Formula, Symmetry, Theory, Average LO phonon energy [meV]
InTe, R-3m, r2SCAN+rVV10 and r2SCAN, 20
rhombohedral TlErS2, "R-3m, rhombohedral", r2SCAN+rVV10 and r2SCAN, 28
rhombohedral Ca2Pt3O8, "R-3m, rhombohedral", DFT (r2SCAN), 62
BaY2O4, Fd-3m, DFT (r2SCAN), 63
tetragonal RhSnSbO6, "P4_2nm, tetragonal", DFT (r2SCAN), 67
orthorhombic Mg2ZnSe2S, "Cmc2_1, orthorhombic", DFT (r2SCAN), 41
half-Heusler NbIrGe, -, DFT (r2SCAN), 33
hexagonal CdTe, -, r2SCAN+rVV10 and r2SCAN, 21
skippenite (Bi2TeSe2), R-3m, r2SCAN+rVV10 and r2SCAN, 17
orthorhombic BaTeS2, "Imm2, orthorhombic", r2SCAN+rVV10 and r2SCAN, 22
tetragonal BaSe3, "P-42_1m, tetragonal", r2SCAN+rVV10 and r2SCAN, 16
vacancy-ordered double perovskite Cs2SnBr6, -, r2SCAN+rVV10 and r2SCAN, 15
orthorhombic SrAg2SiS4, "I222, orthorhombic", DFT (r2SCAN), 25
Ca2Ti2O5Se2, C2/m, DFT (r2SCAN), 61
rhombohedral BeS, "R3m, rhombohedral", DFT (r2SCAN), 83
tetragonal Zr2RuPtSb2, "I-42d, tetragonal", DFT (r2SCAN), 30
rhombohedral TlNdSe2, "R-3m, rhombohedral", r2SCAN+rVV10 and r2SCAN, 20
ZnBeSe2, Cm, DFT (r2SCAN), 42
SrAg2SiSe3S, P1, r2SCAN+rVV10 and r2SCAN, 19
orthorhombic Tl2S5, "P2_12_12_1, orthorhombic", r2SCAN+rVV10 and r2SCAN, 14
tetragonal ZrOS, P4/nmm, DFT (r2SCAN), 56
Ba2MgBiAs, Cmc21, r2SCAN+rVV10 and r2SCAN, 18
Ca2H3Br, P-3m1, DFT (r2SCAN), 79
Ba6BiP3, P21/m, r2SCAN+rVV10 and r2SCAN, 22